DFT results

When hexagonal Li₃FeO₆ [P6₃22] is calculated with r2SCAN+U, the calculated band gap is 1.36 eV. When Sr3MgPtO6 [R-3c] is calculated with r2SCAN meta-GGA, the density is 6.45 g/cm³, the energy above competing phases is -34 meV/atom and the cohesive energy is 5.21 eV/atom. We ran r2SCAN meta-GGA on RbInGeCl6 [P-1] and found that its density is 3.02 g/cm³, its energy above competing phases is 12 meV/atom and its cohesive energy is 3.10 eV/atom. When hexagonal GaInZn₃N₄ [P6₃cm] is calculated with r2SCAN meta-GGA, the magnetic moment is 0.00 μB/atom. When tetragonal Ca₂OClF [I-4m2] is calculated with r2SCAN meta-GGA, the formation energy is -3.24 eV/atom. We ran r2SCAN meta-GGA on Ru3Pd [P63/mmc] and found that its calculated band gap is 0.00 eV. When tetragonal Al₂GaNi₄ [I4/mmm] is calculated with r2SCAN meta-GGA, the density is 7.34 g/cm³, the energy above competing phases is 48 meV/atom, the cohesive energy is 4.58 eV/atom and the states at Fermi level is 0.44 per eV per atom. When tetragonal Pd₄Nb₃C₃ [P4/nmm] is calculated with r2SCAN meta-GGA, the volume is 13.1 Å³/atom. We ran r2SCAN+U on orthorhombic Ga₃MnO₆ [Ibca] and found that its largest atomic moment is 3.32 μB, its magnetisation is 0.00 T and its lead of parallel spins over the best other order is -2 meV per magnetic atom. We ran r2SCAN+rVV10 on ZnGa2As2 [P3m1] and found that its magnetic moment is 0.00 μB/atom. We ran r2SCAN+rVV10 on rhombohedral VRhS₃ [R3m] and found that its largest atomic moment is 1.57 μB, its magnetisation is 0.14 T and its lead of parallel spins over the best other order is -41 meV per magnetic atom. We ran DFT (PBEsol) on rhombohedral V₆YS₈ [R-3] and found that its bulk modulus is 102 GPa. We ran r2SCAN meta-GGA on Ni2AlZr2N5 [Amm2] (remark: the magnetic order is undecided) and found that its largest atomic moment is 0.12 μB, its magnetisation is 0.03 T and its size of the spin polarisation at Fermi level is 70 %. We ran r2SCAN meta-GGA on tetragonal CdPt₄Th₅ [P4/m] and found that its shear modulus is 23 GPa and its Young's modulus is 66 GPa. We ran r2SCAN+rVV10 on orthorhombic PtGeTe [Pca2₁] and found that its formation energy is -0.50 eV/atom. We ran r2SCAN meta-GGA on hexagonal MnV₂C [P6₃/mmc] and found that its magnetic moment is 0.00 μB/atom. When monoclinic Hf₂SrO₅ [P2₁] is calculated with r2SCAN meta-GGA, the calculated least direct gap is 4.16 eV. We ran r2SCAN+rVV10 on orthorhombic ErOHSe [Pnma] and found that its volume is 15.8 Å³/atom. We ran r2SCAN meta-GGA on the (11-21) face of hexagonal Sc₃SiB₄ [P-6m2] and found that its work function is 2.92 eV. We ran derived from the RPA on the spins' coupling (on r2SCAN+U's orbitals) on Sr3Co2O5Br2 [C2] and found that its lead of the best antiparallel order over parallel spins by the RPA is 156 meV per magnetic atom. We ran r2SCAN+U on rhombohedral VSn₂MgO₆ [R3] and found that its shear modulus is 82 GPa and its Young's modulus is 212 GPa. We ran the RPA on a reaction (on r2SCAN's orbitals) on trigonal InGeTe₃ [P-31m] and found that its energy to give off solid Te by the RPA is 0.18 eV per Te atom. When orthorhombic MnYAsTe [Pmmn] is calculated with r2SCAN+rVV10, the shear modulus is 35 GPa and the Young's modulus is 89 GPa. We ran r2SCAN meta-GGA on Li7Mn4Te8 [P3m1] and found that its formation energy is -0.82 eV/atom.